compound; case; functional; remark; result
surface reaction RuF_ad → Ru_ad + F_ad on I/Ru(0001) (I precoverage 5.9 atoms nm⁻²); 1.02 nm² cell; rev-vdW-DF2; "this method missed its lab check on clean surfaces' barriers; the barrier may be too high, as the path starts above the reactants' lowest state"; "forward activation barrier from the adsorbed reactant 0.55 eV; reverse activation barrier from the separately adsorbed products 0.55 eV; E_TS(covered) − E_TS(clean), both relative to the gas phase 0.26 eV"
the reaction OCH(O)NCHO* → OCHNCHO* + O* on Cu(111); -; r²SCAN+rVV10//rev-vdW-DF2; the same calculation in rev-vdW-DF2 missed its lab check; forward activation barrier from the adsorbed reactant 0.29 eV